Calculated properties

optB88-vdW//rev-vdW-DF2 run on the reaction MoO2Br2* → MoOBr2* + O* on Mo(110) precovered with 7.1 NH per nm², 1.12 nm² cell (remark: the same calculation in rev-vdW-DF2 missed its lab check on clean surfaces' barriers; the layer has a lower arrangement that the search missed; the layer rearranges into a higher form than its reference, and a lower one may exist; the search may have missed a lower arrangement of the layer) finished: E_TS relative to the gas-phase reactant = -4.30 eV, change in apparent activation energy relative to the clean surface, both measured from the gas phase = 0.72 eV
optB88-vdW//rev-vdW-DF2 run on reaction HCOOH* → HCO* + OH* on Ru(0001) precovered with 1.3 PhEt per nm², 1.59 nm² cell, PhEt: ethylbenzene (remark: the same calculation in rev-vdW-DF2 missed its lab check on clean surfaces' barriers; any barrier to entering the layer is left out) finished: E_TS relative to the gas-phase reactant = -0.61 eV
optB88-vdW//rev-vdW-DF2 run on the reaction [CH3][N]1[SiH]2[N]([CH3])[C]12[CH3]* → cyclo[C(CH3)N(CH3)SiHN(CH3)]* on Ir(111) (remark: the same calculation in rev-vdW-DF2 missed its lab check; it probably has a faster way to split; further bonds break past the saddle) finished: E_TS relative to the gas-phase reactant = -3.53 eV
r²SCAN+rVV10//rev-vdW-DF2 run on N2H4* → NH2NH* + H* on Rh(111) precovered with 3.0 CH2CHCH2/nm², A = 1.01 nm² (remark: the same calculation in rev-vdW-DF2 missed its lab check on clean surfaces' barriers; any barrier to entering the layer is left out; the slab's lower magnetic state isn't used) finished: E_TS relative to the gas-phase reactant = -0.55 eV
r²SCAN+rVV10//rev-vdW-DF2 run on reaction TiCl4* → TiCl3* + Cl* on Si-terminated C54-TiSi2(111) precovered with 5.9 Cl per nm², A = 1.36 nm² (remark: the same calculation in rev-vdW-DF2 missed its lab check on clean surfaces' barriers; the surface itself rearranges) finished: E_TS relative to the gas-phase reactant = 0.09 eV, change in apparent activation energy relative to the clean surface, both measured from the gas phase = 0.61 eV